First-principles data

We ran r2SCAN+rVV10 on CuGdHg$_{30}$S$_{24}$Se$_8$ (#8) (remark: the magnetic order is undecided) and found that its maximum local magnetic moment is 6.97 μ_B, its net magnetization is 0.05 T and its energy of the lowest non-ferromagnetic order relative to the ferromagnetic state is 0.0 meV per magnetic atom.
When silver iron disulfide (#122) is calculated with DFT (r2SCAN), the maximum local magnetic moment is 3.39 μ_B, the net magnetization is 0.00 T and the energy of the lowest non-ferromagnetic order relative to the ferromagnetic state is -484 meV per magnetic atom.